We ran PET-OMat-S (machine-learned potential) on B2NP in P-4m2 and found that its wavenumber of the lowest-lying optical phonon at the Brillouin zone centre (negative if imaginary) is 253.5 cm⁻¹. When Mn2P (dimanganese phosphide) in P4/nmm, no. 129 is calculated with hybrid DFT (HSE06) (remark: not the ground state; doubtful), the wavenumber of the lowest-lying optical phonon at the Brillouin zone centre (negative if imaginary) is 110.2 cm⁻¹. When CuCrSe2 in R3m (at 5 GPa) is calculated with hybrid DFT (HSE06), the wavenumber of the lowest-lying optical phonon at the Brillouin zone centre (negative if imaginary) is 82.86 cm⁻¹. When Cu2HgBrCl2I in P1, no. 1 is calculated with GFN1-xTB (tight binding), the wavenumber of the lowest-lying optical phonon at the Brillouin zone centre (negative if imaginary) is 47.37 cm⁻¹.